At the DFT-PBEsol level, orthorhombic ZrAgInAl (Pmmm, No. 47) (remark: without LO-TO splitting) shows a highest zone-center phonon of 289 cm-1.

At the DFT-r2SCAN level, cubic ZrRhBi (F$\bar{4}$3m, No. 216) (-2% biaxial strain in the (001) plane) (remark: without LO-TO splitting) shows a highest zone-center phonon of 203 cm-1.

At the DFT-PBEsol level, tetragonal BaRh$_{2}$GeP (I4mm, No. 107) (remark: without LO-TO splitting) shows a highest zone-center phonon of 351 cm-1.

At the DFT-HSE06 level, rhombohedral In$_{2}$Al$_{2}$P$_{3}$As (R3m, No. 160) (+3% biaxial strain in the (0001) plane) (remark: without LO-TO splitting) shows a highest zone-center phonon of 437 cm-1.

At the DFT-r2SCAN level, ScAlNAs (R3m) (remark: without LO-TO splitting) shows a highest zone-center phonon of 690 cm-1.

According to PET-OMAD-S (machine-learned potential), VW (Fd-3m) (remark: without LO-TO splitting) has a highest zone-center phonon of 288 cm-1.

At the SevenNet-l3i5 (machine-learned potential) level, triclinic Zn$_{2}$SnSiAs$_{3}$P (P1, No. 1) (remark: without LO-TO splitting) shows a highest zone-center phonon of 410 cm-1.

According to DFT (LDA), KLi2F3 (Immm) (+1.6% biaxial strain in the (010) plane) (remark: without LO-TO splitting) has a highest zone-center phonon of 488 cm-1.